Simulation summary

At the DFT-r2SCAN level, Y diffusion along the coincidence interface between Rh (111) and the O-terminated (0001) face of α-quartz SiO2 (lattices matched 13:4 by surface cells, in-plane rotation 13.9°, SiO2 lattice strained to fit by -1.5% and -1.5%) (remark: this method missed its lab check; an idealized interface) shows an energy penalty for substitutional occupancy by Y relative to its most stable state there of 0.04 eV and an energy of the Y–vacancy complex on Rh sites above the most stable Y configuration there of 0.00 eV.